DFT results

1. Ag₆SbAsS₆ [R3]: DFT-r2SCAN gap slope with pressure -106 meV/GPa, theoretical gap slope with log volume 3.22 eV, theoretical least direct gap slope with log volume 2.88 eV, hydrostatic bulk modulus 30.3 GPa
2. Sr7Ge3 [P63mc]: DFT-r2SCAN gap slope with pressure -32.1 meV/GPa, theoretical gap slope with log volume 0.72 eV, theoretical least direct gap slope with log volume -0.38 eV, hydrostatic bulk modulus 22.5 GPa
3. Sr₃YCrO₆ [R3̄c]: r2SCAN+U gap slope with pressure -10.2 meV/GPa, theoretical gap slope with log volume 1.17 eV, theoretical least direct gap slope with log volume 1.11 eV, log moment slope with log volume 0.11, hydrostatic bulk modulus 115 GPa
4. Y2I3 [C2/m]: r2SCAN+rVV10 gap slope with pressure -26.8 meV/GPa, theoretical gap slope with log volume 0.41 eV, theoretical least direct gap slope with log volume 0.53 eV, hydrostatic bulk modulus 15.2 GPa